Computed values

With r²SCAN, we obtain for a neutral vacant titanium site in Ti6Zr3SbO20 in P1, No. 1 a total magnetic moment change ΔM upon vacancy formation of 0.00 Bohr magnetons.

With r²SCAN+rVV10, we obtain for a neutral vacant sulfur site in SmSe2S in Cmcm, No. 63 (remark: 4f moments left out) a total magnetic moment change ΔM upon vacancy formation of 0.00 Bohr magnetons.

Calculations on a neutral vacant oxygen site in Ru8Ag8O27 in C222, No. 21 with r²SCAN yield a total magnetic moment change ΔM upon vacancy formation of 0.01 Bohr magnetons.

With r²SCAN, we obtain for a neutral Pt vacancy in Pt5Ga3 in Cmmm a total magnetic moment change ΔM upon vacancy formation of 0.00 Bohr magnetons.

With r²SCAN+U, we obtain for a neutral Co vacancy in Cs2CoF6 in Fm-3m a total magnetic moment change ΔM upon vacancy formation of 1 Bohr magnetons.

With HSE06+D3, we obtain for a neutral vacant selenium site in LuGeSe3 in P-31c, No. 163 a total magnetic moment change ΔM upon vacancy formation of 0.00 Bohr magnetons.

With r²SCAN+rVV10, we obtain for a neutral vacant silver site in InCd3AgTeSe4 in Cm, No. 8 a total magnetic moment change ΔM upon vacancy formation of 0.00 Bohr magnetons.

Calculations on a neutral N vacancy in ThZr2N4 in Pnma with r²SCAN yield a total magnetic moment change ΔM upon vacancy formation of 0.57 Bohr magnetons.

Calculations on a neutral vacant nitrogen site in Sc4Mg3N6 in R-3m, No. 166 with r²SCAN yield a total magnetic moment change ΔM upon vacancy formation of 0.00 Bohr magnetons.

Calculations on a neutral vacant nickel site in Sn3Pt2NiHf3 in Imm2, No. 44 with r²SCAN yield a total magnetic moment change ΔM upon vacancy formation of 0.00 Bohr magnetons.

Calculations on a neutral In vacancy in Ba2AgIn3 in Cm with r²SCAN yield a total magnetic moment change ΔM upon vacancy formation of 0.29 Bohr magnetons.

With r²SCAN, we obtain for a neutral vacant cobalt site in GaCoSc2 in Fm-3m, No. 225 a total magnetic moment change ΔM upon vacancy formation of 1.25 Bohr magnetons.